Calculated properties

| compound | symmetry | case | expt. | theory | result |
|---|---|---|---|---|---|
| stannite Cu2CdSnSe4 | I-42m | - | a = 5.834 Å (tetragonal) | PBEsol | unit-cell edge length a 5.815 Å; c-axis length 11.38 Å |
| hafnium titanium silicide (HfTiSi$_4$) | Pm | - | - | r2SCAN | unit-cell edge length a 3.591 Å; unit cell dimension b 3.599 Å; c-axis length 7.289 Å; crystal density 6.161 g/cm3; mean nearest-neighbor separation 2.521 Å; mean separation ⟨d⟩ between hafnium and its 10 closest neighbors 2.776 Å |
| Mg6SbAs3 | Cm | - | - | r2SCAN | unit-cell edge length a 15.55 Å; unit cell dimension b 4.279 Å; c-axis length 7.642 Å |
| In$_2$Ga$_3$PAs$_4$ | Cm | point defect $\mathrm{Si_{Ga}}$ (site 2 of 3), substitution level 1/9 | - | r2SCAN | unit-cell edge length a 7.161 Å; unit cell dimension b 4.117 Å; c-axis length 16.85 Å; average bond length at the dopant site (4 nearest neighbors) 2.433 Å; per-atom volume change ΔV/V$_0$ 0.476 % |
| cadmium monosulfide | P$\bar{3}$m1 | point defect $\mathrm{Cl_{S}}$, substitution level 1/18 | - | PBE | unit-cell edge length a 3.887 Å; c-axis length 6.537 Å; average bond length at the dopant site (6 nearest neighbors) 2.935 Å; per-atom volume change ΔV/V$_0$ 1.142 % |
| La$_3$Sc intermetallic | P6$_3$/mmc | - | - | LDA | unit-cell edge length a 7.013 Å; c-axis length 5.669 Å; crystal density 6.350 g/cm3; mean nearest-neighbor separation 3.419 Å; min. internuclear distance 3.408 Å |
| CdHgSnS4 | I-4 | - | - | PBEsol | unit-cell edge length a 5.572 Å; c-axis length 11.17 Å |
| 2H-molybdenum(IV) selenide | P6$_3$/mmc | point defect $\mathrm{In_{Mo}}$, substitution level 1/8 | - | PBE+D3(BJ) | unit-cell edge length a 3.328 Å; c-axis length 12.70 Å; average bond length at the dopant site (6 nearest neighbors) 2.690 Å; per-atom volume change ΔV/V$_0$ 2.896 % |
| CaF2-type platinum dialuminide | - | point defect $\mathrm{Ga_{Al}}$, substitution level 1/16 | - | PBE | unit-cell edge length a 5.947 Å; average bond length at the dopant site (4 nearest neighbors) 2.595 Å; per-atom volume change ΔV/V$_0$ 0.107 % |
| argentic oxide | P4$_2$/mmc | point defect $\mathrm{Li_{Ag}}$, 6.25% Li substitution | - | PBEsol | unit-cell edge length a 3.196 Å; c-axis length 5.466 Å; average bond length at the dopant site (4 nearest neighbors) 2.054 Å; per-atom volume change ΔV/V$_0$ -2.103 % |
| CoPt intermetallic | - | slab cut parallel to the (001) plane, around 9 Å thick, {311} surface in the parent cubic setting | - | PBEsol | unit-cell edge length a 2.665 Å; unit cell dimension b 8.779 Å; mean nearest-neighbor separation 2.529 Å; z$_{max}$ − z$_{min}$ of the atomic positions 7.345 Å |
| Sc$_2$AsPO$_8$ | I$\bar{4}$m2 | - | - | r2SCAN | unit-cell edge length a 6.679 Å; c-axis length 5.969 Å |
| NbCoNiSi2 | I-4m2 | - | - | PBEsol | unit-cell edge length a 3.557 Å; c-axis length 9.922 Å; crystal density 7.054 g/cm3; mean nearest-neighbor separation 2.330 Å; min. internuclear distance 2.221 Å |
| 6H-ZnS | P63mc | - | a = 3.82, c = 18.72 Å (6H) | PBEsol | unit-cell edge length a 3.788 Å; c-axis length 18.58 Å |
| TaSnS$_2$Se$_2$ | Pm | - | - | r²SCAN+D3(BJ) | unit-cell edge length a 5.960 Å; unit cell dimension b 3.625 Å; c-axis length 6.630 Å |
| NaZn$_2$Ga$_2$ intermetallic | I4/mmm | - | - | LDA | unit-cell edge length a 3.950 Å; c-axis length 11.27 Å; crystal density 5.536 g/cm3; mean nearest-neighbor separation 2.610 Å; min. internuclear distance 2.466 Å |
| GaAlAs2 | Pmc21 | - | - | PBEsol | unit-cell edge length a 4.005 Å; unit cell dimension b 6.920 Å; c-axis length 6.583 Å; crystal density 4.488 g/cm3; mean nearest-neighbor separation 2.451 Å; mean separation ⟨d⟩ between arsenic and its 4 closest neighbors 2.456 Å |
| ordered In0.5Ga0.5AlSe3 | No. 8 | - | - | r2SCAN | unit-cell edge length a 16.83 Å; unit cell dimension b 3.804 Å; c-axis length 10.77 Å; angle between the a and c axes of the conventional cell 124.6 degrees |
| Sn$_2$AsPCl$_2$ | Pm | - | - | r²SCAN+D3(BJ) | unit-cell edge length a 6.387 Å; unit cell dimension b 4.003 Å; c-axis length 6.923 Å; angle between the a and c axes of the conventional cell 90.05 degrees |
| CoPtAl$_2$ intermetallic | P4/mmm | point defect $\mathrm{Pd_{Pt}}$, substitution level 1/8 | - | PBE | unit-cell edge length a 2.993 Å; c-axis length 5.908 Å; average bond length at the dopant site (14 nearest neighbors) 2.793 Å; per-atom volume change ΔV/V$_0$ -0.116 % |
| triiron tetraoxide | I4$_1$/amd | point defect $\mathrm{Co_{Fe}}$ (4-fold site), substitution level 1/12 | - | r2SCAN | unit-cell edge length a 5.914 Å; c-axis length 8.363 Å; average bond length at the dopant site (4 nearest neighbors) 1.932 Å; per-atom volume change ΔV/V$_0$ 0.330 % |
| TaWS$_2$Se$_2$ | P3m1 | point defect $\mathrm{Nb_{Ta}}$, substitution level 1/4 | - | PBE+D3(BJ) | unit-cell edge length a 3.289 Å; c-axis length 12.38 Å; average bond length at the dopant site (6 nearest neighbors) 2.518 Å; per-atom volume change ΔV/V$_0$ -0.131 % |
| K$_2$Mg$_2$SbAs | C2/c | point defect $\mathrm{Se_{As}}$, substitution level 1/4 | - | r2SCAN | unit-cell edge length a 9.417 Å; unit cell dimension b 16.02 Å; c-axis length 6.677 Å; average bond length at the dopant site (4 nearest neighbors) 2.772 Å; per-atom volume change ΔV/V$_0$ 1.468 % |
| titanium platinum nickel silicide (TiPt$_2$NiSi$_4$) | Pm | - | - | PBE | unit-cell edge length a 5.511 Å; unit cell dimension b 3.507 Å; c-axis length 6.124 Å; angle between the a and c axes of the conventional cell 90.82 degrees |
| Ga$_3$PAs$_2$ | Cm | point defect $\mathrm{N_{P}}$, substitution level 1/6 | - | PBE | unit-cell edge length a 6.869 Å; unit cell dimension b 11.90 Å; c-axis length 6.865 Å; average bond length at the dopant site (4 nearest neighbors) 2.087 Å; per-atom volume change ΔV/V$_0$ -2.842 % |
| SnCuO2 | P4mm | In substituting for Cu, 1 in 8 | - | rVV10 | unit-cell edge length a 3.885 Å; c-axis length 4.340 Å; average bond length at the dopant site (4 nearest neighbors) 2.226 Å; per-atom volume change ΔV/V$_0$ 1.259 % |
| Hf3Si2 | P4/mbm | Zr substituting for Hf (6-fold site), 8.33% Zr | - | r2SCAN | unit-cell edge length a 6.996 Å; c-axis length 3.669 Å; average bond length at the dopant site (6 nearest neighbors) 2.780 Å; per-atom volume change ΔV/V$_0$ 0.391 % |
| SnSSe | C2/m | - | - | PBE+D3(BJ) | unit-cell edge length a 13.47 Å; unit cell dimension b 3.759 Å; c-axis length 6.491 Å; crystal density 5.284 g/cm3; mean nearest-neighbor separation 2.629 Å; angle between the a and c axes of the conventional cell 118.6 degrees |
| Ga2PAs | P3m1 | - | - | PBEsol | unit-cell edge length a 3.909 Å; c-axis length 6.447 Å; crystal density 4.776 g/cm3; mean nearest-neighbor separation 2.382 Å; min. internuclear distance 2.364 Å |
| Ga$_3$AsN$_2$ | Cmc2$_1$ | - | - | r2SCAN | unit-cell edge length a 10.37 Å; unit cell dimension b 5.937 Å; c-axis length 5.601 Å; crystal density 6.011 g/cm3; mean nearest-neighbor separation 2.050 Å; min. internuclear distance 1.977 Å |
| Nb$_2$Cr$_2$CN | P4mm | point defect $\mathrm{Cl_{N}}$, substitution level 1/4 | - | PBEsol | unit-cell edge length a 3.081 Å; c-axis length 7.299 Å; average bond length at the dopant site (6 nearest neighbors) 2.353 Å; per-atom volume change ΔV/V$_0$ 3.977 % |
| In$_3$Al$_2$P$_2$As$_3$ | Cm | point defect $\mathrm{Ge_{In}}$ (next to 1 As and 3 P), substitution level 1/9 | - | PBE | unit-cell edge length a 7.218 Å; unit cell dimension b 4.165 Å; c-axis length 17.21 Å; average bond length at the dopant site (4 nearest neighbors) 2.479 Å; per-atom volume change ΔV/V$_0$ -0.432 % |